First-principles data

We ran LDA on BiAlS₃ [P2₁/m, #11] and found that its cell volume per atom is 22.4 Å³ per atom.
We ran r2SCAN on CaCu5-type SrPt₅ (-2.4% (101̄0) biaxial strain) (remark: without LO-TO splitting) and found that its highest phonon wavenumber at q = 0 (without LO–TO splitting) is 224 cm^-1.
We ran PET-OMat-S (machine-learned potential) on Pb₃SnS₄ [P4/mmm, #123] and found that its enthalpy of formation is -0.52 eV per atom.
When ScGaAl2N4 [Cmmm] is calculated with PBEsol, the speed of sound (shear waves, polycrystal) is 5.612 km/s and the Debye temperature derived from elastic moduli is 878.2 K.
When MgIn2Se4 [P-42m] is calculated with HSE06, the a is 5.821 angstrom, the c is 5.962 angstrom, the crystallographic density D_x is 4.685 g/cm³ and the average nearest-neighbor distance is 2.593 angstrom.
When GaAlBiSb [Cc, #9] ([001]–[010] shear strain: +3%) is calculated with PBEsol, the lowest optical-branch frequency at the BZ center (negative for an imaginary mode) is 40.89 cm^-1.
When PbTi₂SnO₆ [Amm2, #38] (+2.4% (001) biaxial strain) is calculated with DD-PBE0, the calculated VBM–CBM gap is 2.35 eV.
We ran PET-OMAD-S (machine-learned potential) on Pb₄GeCSn₂ [R3m, #160] and found that its cell volume per atom is 31.5 Å³ per atom.